DFT results

Compound; Functional; Remark; Activation enthalpy of diffusion in the [001] direction, including any defect formation enthalpy [eV]; Activation enthalpy of diffusion in the [1-20] direction, including any defect formation enthalpy [eV]; Change in diffusion activation energy from bulk to boundary (direction of lowest activation energy) [eV]; Segregation-corrected activation energy difference, Qgb + E_seg − Q_bulk (easiest direction) [eV]
Hf grain-boundary diffusion in fcc Cu along the Σ5 (210)[001] symmetric tilt boundary; GGA-PBEsol; the same calculation in r2SCAN missed its lab check; 1.76; 2.05; 0.02; -1.24